First-principles data

crystal  symmetry  system  theory  remark  result
Mo  Im-3m  Ca(Mo)  optB86b-vdW on r2SCAN geometries  not checked against measurements  solution energy (against bulk Ca) 2.38 eV
freestanding HfO2 membrane with (-111) faces and 3 cation layers, derived from the monoclinic P21/c polymorph  -  44 Å² surface cell, 4 H2O added to each of the top and bottom faces  r2SCAN+rVV10  not checked against measurements  magnitude of the shear surface stress along the cell's 6.69 Å edge 0.13 N/m
a free-standing (110) film of 6 cation layers cut from rutile (P42/mnm) TiO2  -  2×1 cell, bare, doped with 1 Hf for Ti per 38 Å² cell, dopants in the outermost cation layer  r2SCAN+rVV10  this method missed its lab check  segregation energy from the film's middle (negative if favorable) 0.112 eV per Hf
amorphous mixed oxide of indium, gallium and zinc in the atomic proportions 3:2:1  -  O atom (of a hydroxyl; neighbours Ga at 1.82 Å (which has 4 O), In at 2.20 Å (4 O); H at 0.979 Å; 0.98 Å from the defect) at interstitial H (charge -1; as a hydroxyl; nearest metals Ga at 2.4 Å, In at 2.8 Å, In at 3.0 Å, In at 3.2 Å and Ga at 3.2 Å)  LAK on r2SCAN geometries  such values missed their lab check; a learned potential made the glass; it may ionize in a larger cell; metals trap two of the electrons, and in HSE06 such forms are almost never as stable as charge +1; includes a lasting rearrangement of the glass; the sign means little, as η is near 1  quadrupole coupling C_Q of ¹⁷O -6.84 MHz; field-gradient asymmetry η 0.97
intermetallic Mo3Al  Pm-3n  Sc(Al)  r2SCAN  -  Bader charge of Sc 1.35 e; magnetic moment of Sc 0 μB; relaxation volume 5.9 Å³; shortest Sc-Mo distance 2.81 Å
H_i in a-In-Zn-O (In:Zn = 5:1)  -  N = 174 atoms, sample 3  DD-PBE0 + transition-state theory with r2SCAN prefactors  a learned potential made the glass; the activation energy is too high, to judge by measurements; corrected for the glass's own relaxation  log10 of the defect's diffusivity in cm²/s (at 400 °C, Fermi level at the conduction band minimum, with trapping at charge -1) -9.3
hydroxylated α-Al2O3(0001), with 15.3 bridging OH per nm²  -  band of the bend of OH bonded to two Al and Ti (mixed with the bend of OH bonded to two Al; the highest in wavenumber of 4 such; one mode per cell) at the reacting site after the step O-SiMe3* + TiCl4 → O-TiCl3* + SiMe3Cl (earlier: SiMe3(NMe2) binds at O-H and loses NMe2 as HNMe2), 1.4 nm² cell  PBEsol  not checked against measurements; the product may have lower forms; rough, from few k-points  infrared intensity (per cell, summed over both in-plane directions) 300 km/mol
aqueous conversion of [GaF3(OH)(H2O)]⁻ (trigonal bipyramidal, singlet) to [GaF3(OH)(H2O)2]⁻ (octahedral, singlet)  -  liquid water as the balancing species  PBE0-D3(BJ)/SMD//B3LYP-D4 with no outer waters  not checked against measurements  standard Gibbs energy change at 25 °C 28.8 kJ/mol